palladium gold mercury arsenide (Pd4AuHgAs) (space group P4/mmm)
functional: r2SCAN meta-GGA
abs. cross section per particle volume (small sphere in water, 400–700 nm): 18 μm²/μm³
abs. cross section per particle volume (small sphere in water, 700–1350 nm): 4.8 μm²/μm³

BaSrMg6 (space group Amm2)
functional: r2SCAN meta-GGA
abs. cross section per particle volume (small sphere in water, 400–700 nm): 31 μm²/μm³
abs. cross section per particle volume (small sphere in water, 700–1350 nm): 3.6 μm²/μm³

Au3InSn (space group Pmmn)
functional: r2SCAN meta-GGA
abs. cross section per particle volume (small sphere in water, 400–700 nm): 15 μm²/μm³
abs. cross section per particle volume (small sphere in water, 700–1350 nm): 2.4 μm²/μm³

Sr2Mg3Al (space group R-3m)
functional: r2SCAN meta-GGA
abs. cross section per particle volume (small sphere in water, 400–700 nm): 31 μm²/μm³
abs. cross section per particle volume (small sphere in water, 700–1350 nm): 4.4 μm²/μm³